DFT results

- La4Ge2Bi in I-42d, (100) surface: r2SCAN meta-GGA surface energy 0.85 J/m2